At the PBE0-D3(BJ)//ωB97X-D3(BJ) level, the gas-phase electron-impact dissociative ionization ZrOI + e⁻ → I⁺ + ZrO + 2e⁻ (remark: not checked against measurements; includes a large, rough spin-orbit shift; a ground state's spin is unsure) shows a thermochemical threshold energy at 0 K of 13.87 eV.
At the ωB97M-V//ωB97X-D3(BJ) level, the gas-phase ion-pair formation e⁻ + Mo(CO)2(CNMe) → Mo(CO)(CNMe)⁻ + CO⁺ + e⁻ (CNMe: methyl isocyanide) (remark: not checked against measurements; unsure, as CCSD(T) disagrees) shows a thermochemical threshold energy at 0 K of 15.65 eV.